Within PBE, SnGe<sub>4</sub>Te<sub>5</sub>(010) surface (Cm, no. 8) (4.2 Å thick layer) is found to have an electron affinity χ of 4.0 eV.
rutile (titanium dioxide) was studied in PBEsol, where its hole effective mass (harmonic mean over directions) equals 2.912 m₀. In experiments on TiO2 (anatase, I41/amd), the hole mass is 0.8 m_e.
The (11-20) surface of InGa2P3 (P3m1) (5.9 Å film) was studied in PBEsol, where its electron affinity χ equals 4.9 eV.
Within PBE, Sn<sub>2</sub>GeSi<sub>3</sub>N<sub>8</sub> (Pm, no. 6) is found to have a mean bond length at the Sn site for 4-fold coordination of 2.012 Å.
The (110) surface of Ag (Fm-3m) (11.7 Å film) was studied in BLYP, where its specific surface energy equals 0.7 J/m^2. As measured, Ag (Fm-3m) has a mean surface energy of 1.14 J/m² (crystal-vapour).
Within PBEsol, TiNb4AlC2 (P-6m2) is found to have a unit-cell parameter a of 3.072 Å, a unit-cell parameter c of 14.22 Å, a calculated density of 6.722 g/cm3, a mean NN distance of 2.353 Å and a shortest nearest-neighbor distance of 2.165 Å.
Within WC, C54 titanium digermanide(100) surface (11.2 Å thick layer) is found to have a calculated VBM–CBM gap of 0.0 eV. As measured, bulk TiGe2 (Fddd) has a band gap of 0 eV (metallic, no gap).
N substituting for O (site 3 of 3) in TlVO3 (Pbcm) (1 in 24) was studied in PBEsol, where its unit-cell parameter a equals 5.339 Å, its cell length b equals 10.63 Å, its unit-cell parameter c equals 5.726 Å, its average distance from the dopant atom to the nearest neighboring atom equals 1.737 Å and its relative change in volume per atom equals -0.404 %.
Within PBE+D3(BJ), a two-dimensional structure of MoV<sub>2</sub>WO<sub>10</sub> (P-4, no. 81) (2 ML) is found to have a mean NN distance of 1.721 Å, a thickness d from the bottommost to the topmost atom of 10.72 Å and an average interlayer distance d of 4.491 Å.
AlSc<sub>3</sub>O<sub>6</sub> (R3, no. 146) was studied in PBEsol, where its formation enthalpy equals -3.5 eV per atom.
Within PBE+D3, CdMgSi<sub>2</sub>As<sub>4</sub> (I-4, no. 82) is found to have a m<sub>e</sub>* of 0.10 m₀.
Within PET-OMAD-S (machine-learned potential), a Ge dopant on an As site in AlGaAsSb (R3m, no. 160) (+0.8% biaxial strain in the (0001) plane (indexed on the ordered cell), 1 in 7) is found to have an energy of substitution of 1.0 eV.